DFT results

| Compound | Case | Method | new Si–H bond length in the product [Å] |
|---|---|---|---|
| Si(100)-(2×1) passivated with one F per dimer atom (two per dimer) | etch step (*Si)SiF3 + HF(g) → *SiH + SiF4(g) (HF breaking the last Si-Si back bond; once the site has reacted with 2 F2; Ge in place of one of the site's Si neighbours), 1.18 nm² cell | r2SCAN+rVV10 | 1.48 |